Compound	Case	Theory	Remark	log10 of the backward rate constant in s⁻¹, including ZPE correction, at 125 °C	log10 of the backward rate constant in s⁻¹, including ZPE correction, at 400 °C
V_O defect in the interface region of a-La2O3 on a-SiO2	1.2 Å into the amorphous SiO2 from interface 1, total charge 0, reaction: Si-Si + H2O → Si-OH + H-Si	HSE06 + transition-state theory with a kT/h prefactor	one path at one site in one model; a route with other bond changes is lower; not checked against measurements	-25.8	-9.7
Ge dangling bond backed by two Si and one Ge near the interface of SiO2 on relaxed Si0.5Ge0.5(001)	0.9 Å into the Si0.5Ge0.5 from interface 1, total charge 0, reaction: Ge-H → bare Ge + H in a nearby bond	HSE06 + transition-state theory with a kT/h prefactor	one path at one site in one model; the products have a lower arrangement; this method missed its lab check	9.3	11.0
unsaturated bond on a Ge atom bonded to three other Ge atoms, close to the interface of SiO2 on Ge(001)	1.1 Å into the Ge from interface 2, total charge +1, reaction: Ge-H → bare Ge + H in a nearby bond	HISS + transition-state theory with a kT/h prefactor	one path at one site in one model; the products have a lower arrangement; a carrier stays in the bands, so the reacting atoms have another charge; not checked against measurements	5.0	8.5
Ga dangling bond back-bonded to three N atoms near the interface of Si3N4 on the polar faces of Al0.25Ga0.75N	0.6 Å into the Al0.25Ga0.75N from interface 1, the metal face, (0001), of Al0.25Ga0.75N against Si3N4, total charge 0, reaction: Ga-H → bare Ga + H on a nearby anion	RPBE + transition-state theory with a kT/h prefactor	one path at one site in one model; a route with other bond changes is lower; the products have a lower arrangement; not checked against measurements	2.0	6.7
Ge dangling bond backed by two Si and one Ge near the interface of SiO2 on relaxed Si0.75Ge0.25(001)	0.9 Å into the Si0.75Ge0.25 from interface 1, total charge 0, reaction: Ge-H → bare Ge + H in a nearby bond	r2SCAN + transition-state theory with a kT/h prefactor	one path at one site in one model; the products have a lower arrangement; the same calculation in HSE06 missed its lab check	10.2	11.6
regular Si-O bond near the interface of nitrided SiO2 on Si(001)	0.9 Å into the amorphous SiO2 from interface 1, total charge 0, reaction: among the atoms of Si-O + H2O, a step that breaks O-H and forms Si-O and O-H	HISS + transition-state theory with a kT/h prefactor	one path at one site in one model; a more direct path may be much lower; a higher saddle may be missing; not checked against measurements	6.1	9.1
O vacancy near the SiO2/4H-SiC interface on the polar basal-plane faces	3.1 Å into the amorphous SiO2 from interface 1, the Si face, (0001), of 4H-SiC against SiO2, total charge 0, reaction: Si-Si + a free H atom → Si• + H-Si, or a bridge of H	r2SCAN+rVV10 + transition-state theory with a kT/h prefactor	one path at one site in one model; not checked against measurements	-10.4	-0.7